Within r2SCAN, RhBO₃ in R3̄c is found to have a net magnetic moment of 0.00 μB per atom.
the V-Mn compound VMn in Pm3̄m was studied in r2SCAN, where its net magnetic moment equals 0.10 μB per atom.
Within HSE06, strontium lanthanum gallate in I4mm is found to have a net magnetic moment of 0.00 μB per atom.
Within r2SCAN, the Sm-Cu-Sn compound Sm₂Cu₃Sn₆ in I4mm (remark: 4f moments left out) is found to have a net magnetic moment of 0.00 μB per atom.
Within r2SCAN, LuRe2BC in Cmcm is found to have a net magnetic moment of 0.00 μB per atom.
Within r2SCAN+rVV10, TlSbO₂ in C2/c is found to have a net magnetic moment of 0.00 μB per atom.
Cu₃Zn₄S₆ (copper zinc sulfide) in P3m1 was studied in r2SCAN, where its net magnetic moment equals 0.00 μB per atom.
Within r2SCAN, the Li-Mg-Pd compound LiMgPd in P4/nmm is found to have a net magnetic moment of 0.00 μB per atom.